DFT results

| compound | symmetry | system | theory | remark | Si-Cl-Si angle [deg] |
|---|---|---|---|---|---|
| diamond cubic Si | Fd-3m | interstitial Cl, charge +1, C2 symmetry, atom: the defect's Cl, with 2 Si as neighbours | DFT-r2SCAN | further local modes may be missing | 135 |